Calculated properties

Compound	Symmetry	Case	Method	Remark	Result
ScAl<sub>3</sub>	Pm-3m, #221	substitutional Si on the Al site at a superlattice intrinsic stacking fault on the (111) plane, one half-crystal displaced by 1/3[-1-12] relative to the other	RPBE on r2SCAN geometries	not checked against measurements	ΔE<sub>seg</sub> (site adjacent to the fault plane, nearest position, negative = segregation favored) -0.136 eV
the aqueous oxidation of the Si-Si bond of SiH2F-SiH3 (a cluster model of silicon) by peracetic acid	-	3 further explicit waters, etchant at 1 mol/L, multistep oxidation	ωB97M-V/C-PCM//B3LYP-D4	this method missed its lab check	maximum Gibbs energy rise from the reactants or any minimum to a later transition state at 25 °C 87.0 kJ mol⁻¹; log₁₀(k<sub>TST</sub>/s⁻¹) per bond (25 °C, [etchant] = 1 M) -2.5
clean (0001) facet of Ru	-	inhibitor layer of chlorotrimethylsilane (bound by SiMe3Cl → SiC3H8Cl* + ½ H2), lateral cell area: 1.57 nm²	RPBE//r2SCAN+rVV10	r2SCAN+rVV10 missed its lab check on layers' densities and losses; a denser layer of further products may form; a molecule has in effect broken; another form might fill its gaps	differential reaction energy per molecule between coverages of 0.6 and 1.9 nm⁻² 0.68 eV
EtSH adsorbed on fluorinated monoclinic HfO2(001), with 7.6 bridging F per nm²	-	not dissociated, surface concentration 0.95E14 cm-2	ωB97M-V//r2SCAN+rVV10	not checked against measurements; one of several forms of this termination; the surface is metastable, as it has a lower form	adsorption energy, defined as E(adsorbate/surface) − E(surface) − E(free adsorbate) -1.18 eV
an O vacancy near the interface of amorphous Al2O3 on amorphous InGa3Zn2O8	-	0.7 Å into the amorphous Al2O3 from interface 1, at a site bonded to 3 Al	r2SCAN	one site in one model; one charge is only metastable; the same calculation in HSE06 missed its lab check	(+1/0) charge transition level above the a-InGa<sub>3</sub>Zn<sub>2</sub>O<sub>8</sub> VBM 2.55 eV
cubic Y<sub>2</sub>O<sub>3</sub>	-	vacancy on the Y sublattice (VY), charge q = -3, host site Y (CN 6, d(Y–O) = 2.28 Å)	r2SCAN	-	average partial charge from Bader analysis of 6 oxygen atoms 2.6 Å away from the defect center -1.42 e; average partial charge from Bader analysis of 6 yttrium atoms 3.5 Å away from the defect center 2.19 e; average partial charge from Bader analysis of 4 yttrium atoms 4.0 Å away from the defect center 2.18 e
S substituting for Cu at the coincidence interface of Al-terminated θ-CuAl2(001) with TiN(001)	-	most stable solute position, Γ = 1/0.72 atoms/nm², 1:4 interface supercell, twisted by 0°, TiN lattice strained 0.3% and 0.3%	r2SCAN	an idealized interface, with no sites tried inside the TiN	distance between the sulfur solute and its closest aluminum neighbor 2.32 Å; distance between the sulfur solute and its closest titanium neighbor 2.70 Å; distance between the sulfur solute and its closest nitrogen neighbor 2.92 Å; distance between the sulfur solute and its closest copper neighbor 3.01 Å; Q<sub>Bader</sub>(S solute) -1.72 e; Voronoi volume of the S solute 16.7 Å^3
a free-standing (011) film of 8 cation layers cut from polar orthorhombic (Pca21) Hf0.5Zr0.5O2	-	polar axis c, Hf and Zr in alternate planes, at +3% biaxial strain, bare, faces named by its polarization as cut	r2SCAN+rVV10	not checked against measurements	total energy of the uncleaved crystal at matching strain relative to that of undeformed monoclinic bulk (space group P21/c) 103.9 meV per cation
one Pt atom on free-standing graphene with a divacancy whose 4 rim atoms are replaced by N and O in turn	-	where it lands	r2SCAN+rVV10	the spin state depends on the k-mesh	Hirshfeld magnetic moment of Pt 0.72 Bohr magnetons; total magnetisation 1 Bohr magnetons
the reaction CHCHCHCO* → CHCHCH* + CO* on Rh(211)	-	-	rev-vdW-DF2	not checked against measurements	reaction energy with each species adsorbed separately -0.77 eV
gas-phase reaction [BCl2(NEt2)]2 → 2 BCl2(NEt2)	-	-	ωB97M(2)//PBE0-D3(BJ)	not checked against measurements	ΔH<sub>diss</sub>(298 K) 46.8 kJ mol⁻¹
bare W(110)	-	Ti atom (in Cl2Ti; bonded to 2 Cl, and to 4 W of the surface) of reacted TiCl4 (split into Cl2Ti (on W) and 2 × Cl (on W)), coverage 0.88 per nm²	PBEsol ΔSCF on r2SCAN+rVV10 geometries	not checked against measurements; other products may be lower; less sure for a transition metal in a compound	XPS chemical shift of Ti 2p3/2 vs. Ti bonded to 4 Cl in TiCl<sub>4</sub>(g) (adsorbate-free surface work function added) -5.52 eV
Si(100)-p(2×2) (clean, buckled dimers)	-	C atom (in CO; bonded to O, and to Si of the surface) of reacted Mo(CO)6 (split into C5MoO5 (on Si) and CO (on Si)), coverage 0.85 × 10¹⁴ cm⁻²	HSE06 ΔSCF on r2SCAN+rVV10 geometries	not checked against measurements; other products may be lower; less sure, as electrons probably drifted into a level that the hole pulls down	core-level C 1s binding-energy shift (relative to C bonded to O and Mo in gaseous hexacarbonylmolybdenum) -1.45 eV
bare α-quartz SiO2(0001), closed by siloxane bridges	-	band of the rock of CH2 bonded to C and N (mixed with the rock of CH3 bonded to C; 2 modes per cell) at the reacting site after the step Hf(NEtMe)4 → Hf(NEtMe)3* + NEtMe*, 1.4 nm² cell	r2SCAN+rVV10	the product may have lower forms	contribution of the assigned motion to the band 47 %
amorphous indium-zinc oxide (1:5 In:Zn)	-	O atom (bonded to 4 Zn at 1.96 to 2.08 Å), quenched, defect-free, sample ID 2	LAK on r2SCAN geometries	such values missed their lab check; a learned potential made the glass; the sign means little, as η is near 1	¹⁷O quadrupole coupling constant (C_Q) 2.06 MHz
e + C<sub>2</sub>H<sub>3</sub> → CH + CH<sub>2</sub>+ + 2e (dissociative ionization, gas phase)	-	parent molecule: vinyl radical	r2SCAN-D4//ωB97X-D3(BJ)	not checked against measurements	thermodynamic energy threshold E<sub>thr</sub> at 0 K 17.72 eV